First-principles data

At the r2SCAN level, the (10$\bar{1}$1) surface plane of RbYbO$_2$ (R$\bar{3}$m, No. 166) (terminated by half a layer of Rb, with O beneath, from the bulk band edges) shows a conduction band minimum below the vacuum level of 1.28 eV. According to HSE06, the (110) surface plane of AgZn$_2$AlTe$_4$ (I$\bar{4}$2m, No. 121) (AgAlTe$_2$-terminated, with Te beneath, from the bulk band edges) has a conduction band minimum below the vacuum level of 3.51 eV. At the HSE06 level, the (0001) surface plane of NiSnTeO$_6$ (P$\bar{3}$1c, No. 163) (terminated by 3 O, with NiTe beneath, from the bulk band edges) shows a conduction band minimum below the vacuum level of 7.72 eV. According to r2SCAN+U, the (10$\bar{2}$) surface plane of Cs$_2$Cr(SO$_4$)$_2$·6H$_2$O (P2$_1$/c, No. 14) (H-terminated, with O, half a layer of H, half a layer of H, H and O beneath, from the bulk band edges) has a conduction band minimum below the vacuum level of 1.16 eV. At the HSE06 level, the (100) surface plane of BaTeSe$_3$ (Pnma, No. 62) (Te-terminated, with 3 Se beneath, from the bulk band edges) shows a conduction band minimum below the vacuum level of 3.19 eV. At the r2SCAN level, the (111) surface plane of CuCdVO$_4$ (Cmcm, No. 63) (terminated by half a layer of Cd, with O beneath, from the bulk band edges) shows a conduction band minimum below the vacuum level of 3.84 eV. According to r2SCAN+U, the (001) surface plane of Ba$_2$MnTaO$_6$ (I4/mmm, No. 139) (O-terminated, with 2 Ba beneath, from the bulk band edges) has a conduction band minimum below the vacuum level of 2.14 eV. According to HSE06, the (11$\bar{1}$) surface plane of rubidium fluorosulfite (P2$_1$/m, No. 11) (O-terminated, with SF beneath, from the bulk band edges) has a conduction band minimum below the vacuum level of 1.45 eV. According to HSE06, the (100) surface plane of BaAu$_2$(SO$_4$)$_4$ (C2/m, No. 12) (terminated by 2 O, with S$_2$O$_2$ beneath, from the bulk band edges) has a conduction band minimum below the vacuum level of 6.30 eV. According to r2SCAN+rVV10, the (010) surface of Cd4Te3Se (Pmm2) (ending in CdSe over CdTe, from the bulk band edges) has a conduction band minimum below the vacuum level of 4.56 eV. According to r2SCAN, the (331) surface of Nd2Pt2O7 (Fd-3m) (ending in 2 O over NdPt (out of NdPt3) and 2 O, from the bulk band edges) (remark: 4f levels left out) has a conduction band minimum below the vacuum level of 3.83 eV. According to r2SCAN+U, the (310) surface plane of Mg$_3$NiO$_4$ (Pm$\bar{3}$m, No. 221) (MgNiO$_2$-terminated, with Mg$_2$O$_2$ beneath, from the bulk band edges) has a conduction band minimum below the vacuum level of 1.64 eV. According to r2SCAN, the (010) surface plane of Ba$_3$Al$_4$O$_9$ (P$\bar{1}$, No. 2) (Ba-terminated, with O beneath, from the bulk band edges) has a conduction band minimum below the vacuum level of -0.04 eV. According to HSE06, the (21$\bar{1}$) surface plane of GdY$_{15}$O$_{24}$ (C2, No. 5) (terminated by 3 O, with 3 O, 3 O, 3 O and 6 Y beneath, from the bulk band edges) has a conduction band minimum below the vacuum level of 1.23 eV. At the r2SCAN level, the (11$\bar{1}$) surface plane of indium vanadate-V (terminated by 2 O, with O beneath, from the bulk band edges) shows a conduction band minimum below the vacuum level of 5.54 eV. At the HSE06 level, the (110) surface plane of CaScO(BO$_3$) (Pnma, No. 62) (terminated by half a layer of O, with O beneath, from the bulk band edges) shows a conduction band minimum below the vacuum level of 0.11 eV. According to r2SCAN+rVV10, the (110) surface plane of ordered Mg$_{0.5}$Zn$_{0.5}$Se (Pmn2$_1$, No. 31) (MgZnSe$_2$-terminated, with MgZnSe$_2$ beneath, from the bulk band edges) has a conduction band minimum below the vacuum level of 3.75 eV. At the HSE06 level, the (001) surface plane of KSn$_2$Cl$_5$ (I4/mcm, No. 140) (terminated by half a layer of Sn$_2$Cl, with 2 Cl beneath, from the bulk band edges) shows a conduction band minimum below the vacuum level of 2.76 eV. According to HSE06, the (001) surface plane of Sr$_2$BN$_2$I (P2$_1$/m, No. 11) (N-terminated, with B beneath, from the bulk band edges) has a conduction band minimum below the vacuum level of 1.44 eV. According to HSE06, the (102) surface plane of SrAgTeF (P4/nmm, No. 129) (AgF-terminated, with Te beneath, from the bulk band edges) has a conduction band minimum below the vacuum level of 2.41 eV. At the r2SCAN level, the (100) surface of YBO2Se (Cmc21) (ending in YBO2Se over YBO2Se, from the bulk band edges) shows a conduction band minimum below the vacuum level of 2.31 eV. At the HSE06 level, the (010) surface plane of Ba$_3$SnP$_3$ (P2$_1$/c, No. 14) (Ba-terminated, with P beneath, from the bulk band edges) shows a conduction band minimum below the vacuum level of 1.32 eV. At the HSE06 level, the (001) surface plane of Al$_2$GeTe (I$\bar{4}$2d, No. 122) (terminated by half a layer of Al, with GeTe beneath, from the bulk band edges) shows a conduction band minimum below the vacuum level of 3.61 eV. At the r2SCAN level, the (100) surface plane of Cu$_3$Sn(PO$_4$)$_4$ (Pm, No. 6) (terminated by 3 O, with O beneath, from the bulk band edges) shows a conduction band minimum below the vacuum level of 7.22 eV. At the r2SCAN level, the (110) surface plane of ordered Rb$_{0.5}$Li$_{0.5}$F (C2/c, No. 15) (Li-terminated, with F beneath, from the bulk band edges) shows a conduction band minimum below the vacuum level of -0.07 eV. According to r2SCAN+rVV10, the (110) surface plane of Cs$_3$BiO$_3$ (P2$_1$3, No. 198) (O-terminated, with CsO$_2$ beneath, from the bulk band edges) has a conduction band minimum below the vacuum level of 0.63 eV. At the HSE06 level, the (31$\bar{1}$) surface plane of crednerite (CuMnO$_2$) (CuMnO$_2$-terminated, with CuMnO$_2$ beneath, from the bulk band edges) shows a conduction band minimum below the vacuum level of 3.32 eV. According to HSE06, the (101) surface of GeSb4S7 (P21/m) (ending in half a plane of S over half a plane of S and SbS, from the bulk band edges) has a conduction band minimum below the vacuum level of 4.34 eV. According to r2SCAN, the (20$\bar{1}$) surface plane of alpha-triphosphorus pentanitride (C2/c, No. 15) (terminated by half a layer of P, with P and N beneath, from the bulk band edges) has a conduction band minimum below the vacuum level of 2.44 eV. At the r2SCAN+rVV10 level, the (210) surface plane of ordered In$_{0.75}$Ga$_{0.25}$Sb (P$\bar{4}$3m, No. 215) (Sb-terminated, with 2 In beneath, from the bulk band edges) shows a conduction band minimum below the vacuum level of 4.22 eV. According to r2SCAN+U, the (010) surface plane of La$_3$MoO$_7$ (P2$_1$2$_1$2$_1$, No. 19) (terminated by 2 O (out of 3 O), with half a layer of La$_2$Mo$_2$, O (out of 3 O), O, La$_4$O$_6$, O, 3 O and La$_2$Mo$_2$ beneath, from the bulk band edges) has a conduction band minimum below the vacuum level of 2.66 eV. According to HSE06, the (100) surface plane of half-Heusler ThNiSn (Ni-terminated, with ThSn beneath, from the bulk band edges) has a conduction band minimum below the vacuum level of 3.65 eV.